Simulation summary

compound & space group & system & functional & remark & change in relaxed ideal work of fracture per Ge atom (energy at the new surface minus that in the bulk, negative if embrittling) [eV] & relative change in relaxed work of separation with respect to the pure crystal [%] \\
\hline
cubic Fe & Im-3m & cleavage fracture on a (110) plane decorated with Ge_Fe substitutional defects, 4.55 Ge per nm² or 1 per 4 primitive cells of the plane, neutral cell, cut between atomic planes 1.97 Å apart & RPBE on rescaled PBEsol geometries & the same calculation in PBEsol missed its lab check & -1.12 & -17.5 \\
Cu & Fm-3m & cleavage through a sheet of Ge on Cu sites in the (111) plane, 4.52 Ge per nm² or 1 per 4 primitive cells of the plane, neutral cell, cut between atomic planes 2.06 Å apart & RPBE on rescaled r2SCAN geometries & the same calculation in r2SCAN missed its lab check & -0.67 & -20.6 \\